Simulation summary

compound, symmetry, functional, result
Sn₂Al₂Ca₃, Immm, r2SCAN meta-GGA, minimum Al–Al interatomic distance 2.50 angstrom; d_NN(Al–Sn) 2.68 angstrom; d_NN(Ca–Al) 3.27 angstrom
AgCoSc₂C, P4/mmm, r2SCAN meta-GGA, d_NN(Co–C) 1.80 angstrom; d_NN(Sc–C) 2.31 angstrom; d_NN(Sc–Ag) 2.93 angstrom
GaPt₂SrSi, P4/nmm, r2SCAN meta-GGA, d_NN(Pt–Si) 2.44 angstrom; d_NN(Pt–Ga) 2.55 angstrom; d_NN(Sr–Ga) 3.29 angstrom
V₂PuK₃O₈, P3̄m1, r2SCAN meta-GGA, d_NN(V–O) 1.65 angstrom; d_NN(Pu–O) 2.31 angstrom; d_NN(K–O) 2.54 angstrom
Mn₂₀Si₁₂C, P2/m, r2SCAN meta-GGA, d_NN(Mn–C) 2.02 angstrom; d_NN(Mn–Si) 2.40 angstrom; minimum Mn–Mn interatomic distance 2.41 angstrom
Zr₄ZnN₃, P6₃/mmc, r2SCAN meta-GGA, d_NN(Zr–N) 2.26 angstrom; d_NN(Zn–Zr) 2.93 angstrom
TaTiO₄, Cmmm, r2SCAN+U, d_NN(Ta–O) 1.97 angstrom; d_NN(Ti–O) 2.02 angstrom
CuPd₂Sr₄, Cm, r2SCAN meta-GGA, d_NN(Pd–Cu) 2.65 angstrom; minimum Pd–Pd interatomic distance 2.91 angstrom; d_NN(Sr–Pd) 3.07 angstrom; d_NN(Sr–Cu) 3.08 angstrom